{"compound": "clean Ru(0001)", "system": "reaction Ru(EtCp)(dmpd) → C14H19Ru* + H* (by C-H scission; Ru(EtCp)(dmpd) = (2,4-dimethylpentadienyl)(ethylcyclopentadienyl)ruthenium) at a full inhibitor layer of (dimethylamino)trimethylsilane (bound by SiMe3(NMe2) → SiC5H14N* + ½ H2; 1.9 per nm²), simulation cell cross-section 1.57 nm²", "method": "r2SCAN+rVV10", "remark": "the inhibitors move aside, over an unknown barrier", "net Bader charge of the reacting Ru atom at the TS [e]": 0.09, "net Bader charge of the reacting C atom at the TS [e]": -0.14, "net Bader charge of the reacting H atom at the TS [e]": -0.07}